DFT results

compound & space group & case & functional & remark & surface energy γ [J/m^2] \\
\hline
Sr$_{4}$Au$_{2}$N & I4/mmm, tetragonal & (100) surface, 12.6 Å thick film & r2SCAN & - & 0.49 \\
HfIrCuAl & F$\bar{4}$3m, cubic & (110) surface, 11.0 Å thick film & vdW-DF-cx & doubtful: it includes the strain energy of another functional's geometry & 2.13 \\
Ir$_{5}$CoAl$_{4}$ & P4/mmm, tetragonal & (110) surface, 6.3 Å thick film & HSE06 & doubtful: it includes the strain energy of another functional's geometry & 2.51 \\
Ca3Pd2As4 & C2/m & (110) surface, 8.1 Å film & HSE12s+SOC & doubtful: it includes the strain energy of another functional's geometry & 0.73 \\
Ti4CoZn3 & P4/mmm & (110) surface, 6.4 Å film & PET-OMat-S (machine-learned potential) & - & 1.69 \\
MgHg2S3 & Cmc21 & (100) surface, 12.3 Å film & SevenNet-0 (machine-learned potential) & - & 0.12 \\
NbMo4 & Fmmm & (010) surface, 4.5 Å film & HSE06 & doubtful: it includes the strain energy of another functional's geometry & 2.94 \\
BaCaZn & P4/nmm, tetragonal & (100) surface, 9.6 Å thick film & HSE06 & doubtful: it includes the strain energy of another functional's geometry & 0.56 \\
WCr2 & P63/mmc & (10-10) surface, 12.4 Å film & r2SCAN+rVV10 & - & 3.78 \\
Sc$_{4}$RuCu$_{2}$Ga & R$\bar{3}$m, rhombohedral & (10$\bar{1}$0) surface, 6.6 Å thick film & HSE06 & doubtful: it includes the strain energy of another functional's geometry & 1.69 \\
Na$_{2}$HgSnSe$_{4}$ & I$\bar{4}$, tetragonal & (100) surface, 13.5 Å thick film & TM & doubtful: it includes the strain energy of another functional's geometry & 0.22 \\
PdZn$_{8}$ & I4/mmm, tetragonal & (110) surface, 11.5 Å thick film & LDA & doubtful: it includes the strain energy of another functional's geometry & 1.84 \\
AIS (AgInS$_{2}$) & Pmn2$_{1}$, orthorhombic & (100) surface, 4.1 Å thick film & PET-OMat-S (machine-learned potential) & - & 0.20 \\
Ba$_{3}$Lu$_{2}$O$_{6}$ & I4/mmm, tetragonal & (101) surface, 8.4 Å thick film & MACE-MPA-0+D3(BJ) (machine-learned potential) & - & 0.89 \\
BeZnSn$_{2}$As$_{4}$ & I$\bar{4}$, tetragonal & (100) surface, 5.7 Å thick film & HSE06 & - & 0.79 \\
NbPtPd$_{4}$ & Cmmm, orthorhombic & (100) surface, 7.8 Å thick film & OFR2 & doubtful: it includes the strain energy of another functional's geometry & 2.10 \\
PtPd$_{5}$ & C2/m, monoclinic & (100) surface, 6.7 Å thick film & r2SCAN+SOC & doubtful: it includes the strain energy of another functional's geometry & 1.60 \\
BaIr$_{4}$Ge$_{6}$ & I$\bar{4}$2m, tetragonal & (001) surface, 13.4 Å thick film & PBEsol & - & 1.15 \\
Pd$_{2}$Cu$_{7}$ & P$\bar{3}$1m, trigonal & (10$\bar{1}$0) surface, 7.8 Å thick film & PBEsol & - & 1.89 \\
SrAuAs & P6$_{3}$/mmc, hexagonal & (11$\bar{2}$0) surface, 6.7 Å thick film & LDA & doubtful: it includes the strain energy of another functional's geometry & 1.09 \\
BeTlBr$_{3}$ & C2/m, monoclinic & (001) surface, 16.3 Å thick film & PBEsol & - & 0.03 \\
CaPt2 & P63/mmc & (10-10) surface, 9.3 Å film & r2SCAN+SOC & doubtful: it includes the strain energy of another functional's geometry & 1.40 \\
Hf2GaN & P63/mmc & (10-10) surface, 5.5 Å film & r2SCAN+SOC & doubtful: it includes the strain energy of another functional's geometry & 2.14 \\
InMnF$_{3}$ & C2/m, monoclinic & (100) surface, 10.8 Å thick film & HSE06 & not the ground state & 0.18 \\
Hf2FeIn & P4/mmm & (110) surface, 8.6 Å film & r2SCAN & - & 1.55 \\
CsPbBiCl$_{6}$ & P312, trigonal & (11$\bar{2}$0) surface, 7.3 Å thick film & HSE06 & - & 0.11 \\
KH$_{2}$N & P2$_{1}$2$_{1}$2, orthorhombic & (010) surface, 10.5 Å thick film & PBEsol & - & 0.11 \\
Pd$_{3}$CuZn & Cmcm, orthorhombic & (001) surface, 8.1 Å thick film & TM & doubtful: it includes the strain energy of another functional's geometry & 1.96 \\
TaRh$_{3}$ & P6$_{3}$/mmc, hexagonal & (0001) surface, 4.4 Å thick film & r2SCAN & - & 2.39 \\
PtCuAl & P$\bar{3}$m1, trigonal & (11$\bar{2}$0) surface, 6.4 Å thick film & MACE-MPA-0 (machine-learned potential) & - & 1.17 \\
WC-type ZrSe & P$\bar{6}$m2, hexagonal & (11$\bar{2}$0) surface, 5.3 Å thick film & r2SCAN & - & 1.36 \\
ScNi$_{4}$As$_{2}$ & P4$_{2}$/mnm, tetragonal & (001) surface, 3.7 Å thick film & HSE06 & doubtful: it includes the strain energy of another functional's geometry & 1.57 \\